## monoclinic Al$_{2}$CuSc in C2/m
HSE06 results
DOS within ~0.4 eV of E$_{F}$: 0.420 states/eV per atom
max. Γ phonon freq. (computed cell): 361.8 cm-1

## LuCu2O4 in I41/a
r2SCAN results
DOS within ~0.4 eV of E$_{F}$: 0.242 states/eV per atom
electron spin polarization in an energy window around E$_{F}$: 90.34 %
max. Γ phonon freq. (computed cell): 653.3 cm-1
largest atomic spin magnetic moment: 0.343 Bohr magnetons

## C2GeSi5 in Pmm2
rev-vdW-DF2 results
DOS within ~0.4 eV of E$_{F}$: 0.076 states/eV per atom

## monoclinic YLa$_{2}$Cl$_{3}$ in C2/m
r²SCAN+D3(BJ) results
DOS within ~0.4 eV of E$_{F}$: 0.655 states/eV per atom
Voigt–Reuss–Hill shear modulus: 11.83 GPa
VRH-averaged elastic modulus E: 30.05 GPa
max. Γ phonon freq. (computed cell): 261.0 cm-1
Poisson's ratio (Voigt–Reuss–Hill average): 0.270

## orthorhombic NiCu$_{2}$Y$_{6}$Mg$_{3}$ in Cmmm, +0.5% biaxial strain in the (010) plane
optB88-vdW results
DOS within ~0.4 eV of E$_{F}$: 0.862 states/eV per atom

## orthorhombic Nb$_{2}$HfCaB$_{8}$ in Immm
r²SCAN+SOC results
DOS within ~0.4 eV of E$_{F}$: 0.151 states/eV per atom

## MnCoNi10 in C2/m
LDA results
DOS within ~0.4 eV of E$_{F}$: 1.365 states/eV per atom
electron spin polarization in an energy window around E$_{F}$: -42.75 %
largest atomic spin magnetic moment: 3.070 Bohr magnetons

## orthorhombic Bi$_{2}$NiIn$_{2}$Ag in F222
r²SCAN+rVV10 results
DOS within ~0.4 eV of E$_{F}$: 0.445 states/eV per atom

## cubic InZnMg in F$\bar{4}$3m
rMS-RPBEl results
DOS within ~0.4 eV of E$_{F}$: 0.349 states/eV per atom

## orthorhombic GaAl$_{5}$Mg$_{2}$Ba$_{2}$ in C222
PBEsol results
remark: doubtful: it relaxed to a cell whose proportions differ from the given one's by over 8%
DOS within ~0.4 eV of E$_{F}$: 0.375 states/eV per atom
Voigt–Reuss–Hill shear modulus: 32.89 GPa
VRH-averaged elastic modulus E: 80.18 GPa
max. Γ phonon freq. (computed cell): 333.5 cm-1
enthalpy of mixing ΔH$_{mix}$ from the I$\bar{4}$m2 end members BaMgGa$_{3}$ and BaMgAl$_{3}$: 14.53 meV/atom
Poisson's ratio (Voigt–Reuss–Hill average): 0.219

## tetragonal Ni$_{2}$Ru$_{3}$CoSc$_{6}$ in I4mm
r2SCAN results
remark: doubtful: a missing or small moment may come from starting with too little spin, or none
DOS within ~0.4 eV of E$_{F}$: 0.417 states/eV per atom
max. Γ phonon freq. (computed cell): 311.4 cm-1
enthalpy of mixing ΔH$_{mix}$ from the P4/mmm end members Sc$_{3}$Ru$_{2}$Ni and Sc$_{3}$Co$_{2}$Ni: 7.690 meV/atom

## orthorhombic SnVTa in Imma
r²SCAN+D3(BJ) results
DOS within ~0.4 eV of E$_{F}$: 0.716 states/eV per atom

## Pd3PtS8 in P-3m1
rVV10 results
DOS within ~0.4 eV of E$_{F}$: 0.325 states/eV per atom
max. Γ phonon freq. (computed cell): 316.8 cm-1
enthalpy of mixing ΔH$_{mix}$ from the P$\bar{3}$m1 end members PdS$_{2}$ and PtS$_{2}$: 1.666 meV/atom

## triclinic InPd$_{2}$ in P$\bar{1}$
HSEsol results
DOS within ~0.4 eV of E$_{F}$: 0.242 states/eV per atom

## B2 ruthenium aluminide
r²SCAN-L results
DOS within ~0.4 eV of E$_{F}$: 0.794 states/eV per atom

## monoclinic Cu$_{2}$PtRhTe$_{8}$ in C2/m
WC results
DOS within ~0.4 eV of E$_{F}$: 0.495 states/eV per atom
enthalpy of mixing ΔH$_{mix}$ from the P2/m end members PtCuTe$_{4}$ and RhCuTe$_{4}$: 0.739 meV/atom

## monoclinic Sn$_{2}$MoHfS$_{8}$ in C2/m, at 2 GPa
HSE03 results
DOS within ~0.4 eV of E$_{F}$: 0.340 states/eV per atom

## HfSbBi in P4/nmm
optB88-vdW results
DOS within ~0.4 eV of E$_{F}$: 0.379 states/eV per atom

## trigonal Ga$_{6}$N$_{2}$P$_{3}$As in P3m1, +3% biaxial strain in the (0001) plane
r2SCAN results
DOS within ~0.4 eV of E$_{F}$: 0.046 states/eV per atom
E(ε) − E(0): 19.86 meV/atom
average in-plane normal stress (+ tensile, − compressive): 5.735 GPa

## monoclinic SnNi$_{10}$Si in C2/m
HSE06 results
remark: doubtful: the cell isn't fully relaxed
DOS within ~0.4 eV of E$_{F}$: 0.308 states/eV per atom
electron spin polarization in an energy window around E$_{F}$: -8.60 %
largest atomic spin magnetic moment: 0.776 Bohr magnetons

## tetragonal TaW$_{3}$GeSi$_{7}$ in P4mm
PBEsol results
DOS within ~0.4 eV of E$_{F}$: 0.189 states/eV per atom
Voigt–Reuss–Hill shear modulus: 180.7 GPa
VRH-averaged elastic modulus E: 424.2 GPa
c$_{11}$: 381.4 GPa
c$_{12}$: 145.1 GPa
c$_{13}$: 100.4 GPa

## triclinic Cd$_{2}$CaBa$_{7}$ in P1
HISS results
DOS within ~0.4 eV of E$_{F}$: 1.068 states/eV per atom
enthalpy of mixing ΔH$_{mix}$ from the I4/m end members Ca$_{4}$Cd and Ba$_{4}$Cd: 7.909 meV/atom

## monoclinic Ti$_{3}$HfS$_{3}$Se$_{5}$ in Pm
LDA results
DOS within ~0.4 eV of E$_{F}$: 0.307 states/eV per atom

## orthorhombic SnPd in Pnma
rMS-RPBEl results
DOS within ~0.4 eV of E$_{F}$: 0.258 states/eV per atom